Calculated properties

Formula & Symmetry & System & Method & Result \\
\hline
PbB$_{2}$O$_{4}$ (lead metaborate) & Pbcn & - & DFT-r2SCAN & net moment 0.00 μB/atom \\
(10-10)-oriented Zn$_{3}$ScAs$_{3}$ surface & P6$_{3}$mc & - & DFT-r2SCAN & ionization energy 4.48 eV \\
GaZn$_{4}$Ir$_{8}$Si$_{3}$ & Pm-3m & - & DFT-r2SCAN & net moment 0.00 μB/atom \\
NaAu3Hf2O6 & C2/m & (110) surface & DFT-r2SCAN & surface energy 0.83 J/m2 \\
Dy2Hf2O7 & Fd-3m & - & DFT-r2SCAN & density 9.26 g/cm³; energy above competing phases 34 meV/atom \\
(1 0 -2)-oriented Bi$_{2}$PtPdSb$_{2}$ surface & P2$_{1}$ & - & DFT-r2SCAN & surface energy 0.72 J/m2 \\
Sr2CdF6 & I4/mmm & - & r2SCAN+rVV10 & volume 14.9 Å³/atom \\
K$_{2}$SiAs$_{2}$ & Ibam & - & DFT-r2SCAN & electronic permittivity by r2SCAN 5.62 \\